Task: estimate the HISS result for interstitial H in amorphous In2O3 (in cells of 150 atoms) (remark: a learned potential made the glass; not checked against measurements; some of its traps are shallow in r2SCAN, and may ionise in a larger cell).
Answer: standard deviation across sites of the energy of a hydroxyl next to two trapped electrons relative to the hydride in charge state -1 0.60 eV

Q: What does HSE06 give for interstitial H in amorphous In-Sn oxide (In:Sn = 1:1) (remark: a learned potential made the glass; not checked against measurements; some of its traps are shallow in r2SCAN, and may ionise in a larger cell)?
A: The standard deviation across sites of the energy of a hydroxyl next to two trapped electrons relative to the hydride in charge state -1 is 0.56 eV.